formula; case; theory; remark; harmonic wavenumber [cm-1]
wurtzite gallium(III) nitride; interstitial F neighboring In substituting for Ga (F_i–In_Ga), charge -1, Cs symmetry, local vibrational mode: the 7th highest of 7 found about its light atoms, in a phonon gap; r²SCAN; "its lab check passed, but had no case like this; further local modes may be missing"; 374